{"compound": "CuInZr2S6", "space_group": "P-1", "method": "r2SCANh", "calculated E_g^dir [eV]": 1.54, "ρ_calc [g/cm³]": 4.17, "energy above the convex hull of competing phases [meV per atom]": 53}
{"compound": "cation-ordered orthorhombic zinc titanium nitride", "method": "r2SCAN meta-GGA", "calculated E_g^dir [eV]": 3.06}
{"compound": "BeSe", "space_group": "P63/mmc", "method": "HSE06 hybrid DFT", "calculated E_g^dir [eV]": 3.26, "ρ_calc [g/cm³]": 5.00, "energy above the convex hull of competing phases [meV per atom]": 545, "observed": "BeSe (zincblende, F-43m): smallest direct gap = 5.5 eV (direct gap at zone centre), density = 4.32 g/cm³ (calculated density)"}
{"compound": "germanium(IV) oxide", "space_group": "C2/m", "method": "HSE06 hybrid DFT", "calculated E_g^dir [eV]": 3.79, "observed": "GeO2 (rutile, P42/mnm): band gap = 4.68 eV"}
{"compound": "ZnAl2GeN4", "space_group": "Pmn21", "method": "HSE06 hybrid DFT", "calculated E_g^dir [eV]": 4.44, "calculated band gap with SOC [eV]": 4.44, "ρ_calc [g/cm³]": 4.74, "energy above the convex hull of competing phases [meV per atom]": -2}
{"compound": "SbB4As3O16", "space_group": "R3", "method": "r2SCAN meta-GGA", "calculated E_g^dir [eV]": 3.65}
{"compound": "β-sodium metagallate", "method": "HSE06 hybrid DFT", "calculated E_g^dir [eV]": 4.66, "calculated band gap with SOC [eV]": 4.66}
{"compound": "In3AlF6", "space_group": "Immm", "method": "HSE06 hybrid DFT", "calculated E_g^dir [eV]": 3.94}
{"compound": "ZnAlON", "space_group": "P21/c", "method": "HSE06 hybrid DFT", "calculated E_g^dir [eV]": 3.53}
{"compound": "RbKAl2Ta2O6F6", "space_group": "Cm", "method": "HSE06 hybrid DFT", "calculated E_g^dir [eV]": 6.49}
{"compound": "monoclinic lanthanum orthotantalate", "method": "HSE06 hybrid DFT", "calculated E_g^dir [eV]": 5.16}
{"compound": "Be2ZnP6", "space_group": "P-1", "method": "HSE06 hybrid DFT", "calculated E_g^dir [eV]": 1.67}
{"compound": "Be7C2N2", "space_group": "Fd-3m", "method": "r2SCAN meta-GGA", "calculated E_g^dir [eV]": 1.84}
{"compound": "elemental silicon", "space_group": "C2/m", "method": "HSE06 hybrid DFT", "calculated E_g^dir [eV]": 0.53, "observed": "Si (phase not stated): smallest direct gap = 3.4 eV (4 K)"}
{"compound": "MgZnSbN3", "space_group": "Cmc21", "method": "HSE06 hybrid DFT", "calculated E_g^dir [eV]": 1.11, "calculated band gap with SOC [eV]": 1.12}
{"compound": "Ho2YbN2", "space_group": "P-3m1", "method": "HSE06 hybrid DFT", "remark": "4f levels left out", "calculated E_g^dir [eV]": 0.64}
{"compound": "Ge2NbOF7", "space_group": "Pc", "method": "HSE06 hybrid DFT", "calculated E_g^dir [eV]": 4.47, "calculated band gap with SOC [eV]": 4.45}
{"compound": "SnMoO4F2", "space_group": "P-1", "method": "HSE06 hybrid DFT", "calculated E_g^dir [eV]": 4.84, "calculated band gap with SOC [eV]": 4.69}
{"compound": "Ca6Sc2O9", "space_group": "P-31m", "method": "HSE06 hybrid DFT", "calculated E_g^dir [eV]": 5.67}
{"compound": "BeAlCrO4", "space_group": "P4122", "method": "HSE06 hybrid DFT", "calculated E_g^dir [eV]": 5.68}
{"compound": "AgBi2SbO4(TeO3)2", "space_group": "P-1", "method": "HSE06 hybrid DFT", "calculated E_g^dir [eV]": 3.95, "calculated band gap with SOC [eV]": 3.71, "ρ_calc [g/cm³]": 7.42, "energy above the convex hull of competing phases [meV per atom]": 50}
{"compound": "Tl2CdO2", "space_group": "R-3m", "method": "HSE06 hybrid DFT", "calculated E_g^dir [eV]": 2.05}
{"compound": "In2SeS2", "space_group": "R3m", "method": "HSE06 hybrid DFT", "calculated E_g^dir [eV]": 1.28, "calculated band gap with SOC [eV]": 1.12}
{"compound": "chalcopyrite beryllium silicon nitride", "method": "HSE06 hybrid DFT", "calculated E_g^dir [eV]": 4.87, "ρ_calc [g/cm³]": 3.27, "energy above the convex hull of competing phases [meV per atom]": -137, "observed": "BeSiN2 (wurtzite, P63mc): density = 3.12 g/cm³ (pycnometric)"}
{"compound": "Mn2CrSbO6", "space_group": "P21", "method": "r2SCAN+U", "calculated E_g^dir [eV]": 2.08}
{"compound": "Ba3P2Te6", "space_group": "R-3c", "method": "r2SCAN meta-GGA", "calculated E_g^dir [eV]": 0.42, "calculated band gap with SOC [eV]": 0.38}
{"compound": "Mg7Br12", "space_group": "R-3", "method": "HSE06 hybrid DFT", "calculated E_g^dir [eV]": 2.75}
{"compound": "CrSnF7", "space_group": "P21/c", "method": "HSE06 hybrid DFT", "calculated E_g^dir [eV]": 5.21}
{"compound": "TcSb", "space_group": "P213", "method": "HSE06 hybrid DFT", "calculated E_g^dir [eV]": 1.20, "calculated band gap with SOC [eV]": 1.08}
{"compound": "CsGaS2-mC16", "method": "HSE06 hybrid DFT", "calculated E_g^dir [eV]": 4.44}
{"compound": "AgMgBeAlTe4", "space_group": "I-4", "method": "HSE06 hybrid DFT", "calculated E_g^dir [eV]": 2.82}
{"compound": "SrSbO3", "space_group": "P21/c", "method": "HSE06 hybrid DFT", "calculated E_g^dir [eV]": 2.87}